Calculated properties

amorphous InGaZnO4 (cooled at 3 K/ps), O atom (bonded to 2 In, 1 Ga and 1 Zn; 3.20 Å from the defect) at interstitial H (charge -1; as H on metal; nearest metals In at 1.9 Å, Zn at 1.9 Å, Zn at 2.5 Å, In at 3.2 Å and In at 3.3 Å) / r²SCAN (remark: not checked against measurements; a learned potential made the glass; usually not the lowest form at this charge; includes a lasting rearrangement of the glass; without the cell's charged background, about 0.2 eV higher per unit of positive charge; with the core hole its sign may differ) / initial-state oxygen 1s core-electron binding energy minus its mean value in the film without defects: 0.16 eV / initial-state O 1s core-level binding energy shift relative to the same atom in the defect-free structure: 0.10 eV
amorphous indium gallium zinc oxide with an atomic ratio of In:Ga:Zn = 1:4:1, O atom (bonded to 1 In and 2 Ga; 2.63 Å from the defect) at an O vacancy holding two H (charge +2; as one H on metal and a hydroxyl; the missing O was bonded to 1 In and 2 Ga; nearest metals Ga at 1.6 Å, Ga at 2.0 Å, In at 2.6 Å, Ga at 3.2 Å and Ga at 3.3 Å) / r²SCAN (remark: not checked against measurements; a learned potential made the glass; without the cell's charged background, about 0.2 eV higher per unit of positive charge; with the core hole its sign may differ) / initial-state oxygen 1s core-electron binding energy minus its mean value in the film without defects: -0.19 eV / initial-state O 1s core-level binding energy shift relative to the same atom in the defect-free structure: 0.04 eV
Ga2O3 (amorphous), O atom (bonded to 4 Ga; 2.92 Å from the defect) at an O vacancy holding two H (charge +2; as one H on metal and a hydroxyl; the missing O was bonded to 3 Ga; nearest metals Ga at 1.8 Å, Ga at 1.9 Å, Ga at 2.4 Å, Ga at 3.1 Å and Ga at 3.5 Å) / r²SCAN (remark: not checked against measurements; a learned potential made the glass; without the cell's charged background, about 0.2 eV higher per unit of positive charge; with the core hole its sign may differ) / initial-state oxygen 1s core-electron binding energy minus its mean value in the film without defects: 0.98 eV / initial-state O 1s core-level binding energy shift relative to the same atom in the defect-free structure: 0.37 eV
amorphous indium gallium zinc oxide with an atomic ratio of In:Ga:Zn = 1:3:6, O atom (bonded to 2 In, 1 Ga and 1 Zn; 3.16 Å from the defect) at an O vacancy holding one H (charge -1; as H on metal; the missing O was bonded to 1 In, 2 Ga and 1 Zn; nearest metals Ga at 1.7 Å, Ga at 1.7 Å, Zn at 1.9 Å, In at 2.6 Å and Ga at 3.2 Å) / r²SCAN (remark: not checked against measurements; a learned potential made the glass; metals trap two of the electrons, and in HSE06 such forms are almost never as stable as charge +1; without the cell's charged background, about 0.2 eV higher per unit of positive charge; with the core hole its sign may differ) / initial-state oxygen 1s core-electron binding energy minus its mean value in the film without defects: 0.68 eV / initial-state O 1s core-level binding energy shift relative to the same atom in the defect-free structure: 0.02 eV
amorphous indium gallium oxide with an atomic In:Ga ratio of 1:5, O atom (bonded to 3 Ga; 2.31 Å from the defect) at interstitial H (charge -1; as a hydroxyl; nearest metals Ga at 2.4 Å, Ga at 2.7 Å, In at 2.7 Å, Ga at 2.9 Å and Ga at 3.6 Å) / r²SCAN (remark: not checked against measurements; a learned potential made the glass; metals trap two of the electrons, and in HSE06 such forms are almost never as stable as charge +1; includes a lasting rearrangement of the glass; without the cell's charged background, about 0.2 eV higher per unit of positive charge; with the core hole its sign may differ) / initial-state oxygen 1s core-electron binding energy minus its mean value in the film without defects: 0.22 eV / initial-state O 1s core-level binding energy shift relative to the same atom in the defect-free structure: 0.45 eV
amorphous gallium zinc oxide with an atomic Ga:Zn ratio of 1:5, O atom (bonded to 4 Zn; 3.57 Å from the defect) (the lower in shift of 2 such) at an O vacancy (charge 0; the missing O was bonded to 4 Zn; nearest metals Zn at 1.5 Å, Zn at 1.7 Å, Zn at 2.0 Å, Zn at 2.1 Å and Zn at 2.8 Å) / r²SCAN (remark: not checked against measurements; a learned potential made the glass; with the core hole its sign may differ) / initial-state oxygen 1s core-electron binding energy minus its mean value in the film without defects: 0.02 eV / initial-state O 1s core-level binding energy shift relative to the same atom in the defect-free structure: 0.00 eV
amorphous indium gallium zinc oxide with an atomic ratio of In:Ga:Zn = 2:1:1, O atom (bonded to 2 In and 1 Zn; 3.95 Å from the defect) at interstitial H (charge -1; as H on metal; nearest metals Ga at 1.5 Å, In at 2.3 Å, In at 2.9 Å, In at 3.1 Å and In at 3.3 Å) / r²SCAN (remark: not checked against measurements; a learned potential made the glass; usually not the lowest form at this charge; includes a lasting rearrangement of the glass; without the cell's charged background, about 0.2 eV higher per unit of positive charge; with the core hole its sign may differ) / initial-state oxygen 1s core-electron binding energy minus its mean value in the film without defects: -0.18 eV / initial-state O 1s core-level binding energy shift relative to the same atom in the defect-free structure: -0.08 eV
amorphous indium gallium oxide with an atomic In:Ga ratio of 1:1, O atom (bonded to 1 In and 2 Ga; 3.92 Å from the defect) at interstitial H (charge +1; as a hydroxyl; nearest metals Ga at 2.3 Å, Ga at 2.3 Å, Ga at 2.5 Å, Ga at 2.9 Å and In at 3.2 Å) / r²SCAN (remark: not checked against measurements; a learned potential made the glass; without the cell's charged background, about 0.2 eV higher per unit of positive charge; with the core hole its sign may differ) / initial-state oxygen 1s core-electron binding energy minus its mean value in the film without defects: 0.10 eV / initial-state O 1s core-level binding energy shift relative to the same atom in the defect-free structure: 0.29 eV
amorphous indium gallium zinc oxide with an atomic ratio of In:Ga:Zn = 2:2:1, O atom (bonded to 1 In, 2 Ga and 1 Zn; 3.13 Å from the defect) at interstitial H (charge -1; as H on metal; nearest metals In at 1.9 Å, In at 2.0 Å, Zn at 2.5 Å, Ga at 2.7 Å and Zn at 3.1 Å) / r²SCAN (remark: not checked against measurements; a learned potential made the glass; usually not the lowest form at this charge; includes a lasting rearrangement of the glass; without the cell's charged background, about 0.2 eV higher per unit of positive charge; with the core hole its sign may differ) / initial-state oxygen 1s core-electron binding energy minus its mean value in the film without defects: 0.93 eV / initial-state O 1s core-level binding energy shift relative to the same atom in the defect-free structure: 0.26 eV
amorphous indium gallium zinc oxide with an atomic ratio of In:Ga:Zn = 1:1:4, O atom (bonded to 3 In; to 3 In and 1 Zn without the defect; 3.19 Å from the defect) at interstitial H (charge -1; as H on metal; nearest metals In at 1.8 Å, Ga at 2.4 Å, Zn at 2.6 Å, Zn at 2.7 Å and Ga at 3.3 Å) / r²SCAN (remark: not checked against measurements; a learned potential made the glass; usually not the lowest form at this charge; without the cell's charged background, about 0.2 eV higher per unit of positive charge; with the core hole its sign may differ) / initial-state oxygen 1s core-electron binding energy minus its mean value in the film without defects: -0.13 eV / initial-state O 1s core-level binding energy shift relative to the same atom in the defect-free structure: -0.33 eV
amorphous indium gallium zinc oxide with an atomic ratio of In:Ga:Zn = 4:2:3, O atom (bonded to 1 In, 1 Ga and 1 Zn; 3.17 Å from the defect) at an O vacancy (charge 0; the missing O was bonded to 1 In, 1 Ga and 1 Zn; nearest metals In at 1.4 Å, Zn at 1.9 Å, Zn at 2.7 Å, Ga at 3.1 Å and In at 3.4 Å) / r²SCAN (remark: not checked against measurements; a learned potential made the glass; with the core hole its sign may differ) / initial-state oxygen 1s core-electron binding energy minus its mean value in the film without defects: -0.33 eV / initial-state O 1s core-level binding energy shift relative to the same atom in the defect-free structure: -0.21 eV
amorphous indium gallium zinc oxide with an atomic ratio of In:Ga:Zn = 1:1:2, O atom (neighbours Zn at 1.89 Å (which has 4 O), Ga at 1.92 Å (4 O), Ga at 1.95 Å (4 O), Zn at 2.09 Å (4 O)), quenched sample no. 6, free of defects / r²SCAN (remark: not checked against measurements; a learned potential made the glass) / initial-state oxygen 1s core-electron binding energy minus its mean value in the film without defects: 1.24 eV
amorphous indium gallium zinc oxide with an atomic ratio of In:Ga:Zn = 2:1:3, O atom (bonded to 2 In and 2 Zn; 3.24 Å from the defect) at an O vacancy holding one H (charge +1; as H on metal; the missing O was bonded to 1 In, 2 Ga and 1 Zn; nearest metals Ga at 1.8 Å, Zn at 2.0 Å, Ga at 2.3 Å, In at 2.6 Å and In at 3.3 Å) / r²SCAN (remark: not checked against measurements; a learned potential made the glass; without the cell's charged background, about 0.2 eV higher per unit of positive charge; with the core hole its sign may differ) / initial-state oxygen 1s core-electron binding energy minus its mean value in the film without defects: 0.05 eV / initial-state O 1s core-level binding energy shift relative to the same atom in the defect-free structure: -0.03 eV
amorphous gallium zinc oxide with an atomic Ga:Zn ratio of 2:1, O atom (bonded to 2 Ga and 1 Zn; 3.80 Å from the defect) at an O vacancy (charge 0; the missing O was bonded to 3 Ga; nearest metals Ga at 1.4 Å, Ga at 1.6 Å, Ga at 2.3 Å, Ga at 3.4 Å and Zn at 3.4 Å) / r²SCAN (remark: not checked against measurements; a learned potential made the glass; with the core hole its sign may differ) / initial-state oxygen 1s core-electron binding energy minus its mean value in the film without defects: -0.04 eV / initial-state O 1s core-level binding energy shift relative to the same atom in the defect-free structure: -0.15 eV
amorphous indium gallium zinc oxide with an atomic ratio of In:Ga:Zn = 1:3:2, O atom (bonded to 1 In and 2 Ga; 3.93 Å from the defect) at interstitial H (charge -1; as a hydroxyl; nearest metals Zn at 2.4 Å, In at 2.7 Å, In at 2.8 Å, Ga at 2.8 Å and Ga at 3.0 Å) / r²SCAN (remark: not checked against measurements; a learned potential made the glass; it may ionize in a larger cell; metals trap two of the electrons, and in HSE06 such forms are almost never as stable as charge +1; without the cell's charged background, about 0.2 eV higher per unit of positive charge; with the core hole its sign may differ) / initial-state oxygen 1s core-electron binding energy minus its mean value in the film without defects: -0.19 eV / initial-state O 1s core-level binding energy shift relative to the same atom in the defect-free structure: 0.14 eV
amorphous In-Ga-Zn oxide (In:Ga:Zn = 5:1:6), O atom (bonded to 1 In, 1 Ga and 2 Zn; 2.87 Å from the defect) at interstitial H (charge -1; as H on metal; nearest metals Zn at 1.6 Å, In at 2.0 Å, Zn at 3.0 Å, Ga at 3.1 Å and Zn at 3.2 Å) / r²SCAN (remark: not checked against measurements; a learned potential made the glass; usually not the lowest form at this charge; without the cell's charged background, about 0.2 eV higher per unit of positive charge; with the core hole its sign may differ) / initial-state oxygen 1s core-electron binding energy minus its mean value in the film without defects: 0.04 eV / initial-state O 1s core-level binding energy shift relative to the same atom in the defect-free structure: -0.03 eV